[SCAN] Hg₃Mg₅ (space group P6₃/mcm), neutral Mg vacancy (5-fold site), magnesium-rich, 32 atoms/cell (remark: doubtful: it includes the strain energy of another functional's geometry): energy of formation = 1.51 eV
[GGA-PBEsol] W2MoGeSi5 (space group Cm), neutral Mo-on-W antisite (next to 3 Ge and 7 Si), 27-atom cell, from the pure elements: energy of formation = -0.53 eV